Fe9Al2B9 (space group Cmcm); DFT (r2SCAN); formation energy per atom -0.28 eV per atom
Ba2HgSe2 (space group P4/nmm); r²SCAN+rVV10; formation energy per atom -1.84 eV per atom
Ba2HfSnO6 (space group Fm-3m); hybrid DFT (HSE06); formation energy per atom -2.87 eV per atom
SrYNiGa3 (space group I-4m2); DFT (r2SCAN); formation energy per atom -0.60 eV per atom
MgCoGa4 (space group Pmma); r²SCAN+rVV10; formation energy per atom -0.17 eV per atom
Co2AlB2 (space group Pmmm); DFT (r2SCAN); formation energy per atom -0.20 eV per atom
Mg7RuMo16O56 (space group P1); hybrid DFT (HSE06); formation energy per atom -2.05 eV per atom
Ba6Mg2MnThMo2O18 (space group Immm); DFT (r2SCAN); formation energy per atom -2.92 eV per atom
Y2AlCrO6 (space group P2_1/c); r²SCAN+U; formation energy per atom -3.47 eV per atom
La16ZnPdIn14O48 (space group P-1); r²SCANh; formation energy per atom -2.76 eV per atom
BaLa47Ni15C (space group Cm); DFT (r2SCAN); formation energy per atom -0.14 eV per atom
Ta6Au2C3 (space group P-3m1); DFT (r2SCAN); formation energy per atom -0.54 eV per atom